First-principles data

compound	space group	system	method	result
Al1 Rh5 Zr2	#55	-	r²SCAN	shear modulus 96 GPa; Young's modulus 250 GPa
Co1 Ni3 Si4	#11	(012) surface plane	r²SCAN	adsorption energy of H2O by r2SCAN -0.65 eV; adsorption energy of NH3 by r2SCAN -1.18 eV; adsorption energy of H2O less that of NH3 by r2SCAN 0.524 eV
Zr2ZnN	P63/mmc	-	r²SCAN	shear modulus 81 GPa; Young's modulus 203 GPa
Ga2 O1 Sc4	#139	-	RPA on RPBE's orbitals, for r2SCAN+rVV10's lowest face	surface energy by the RPA 1.11 J/m²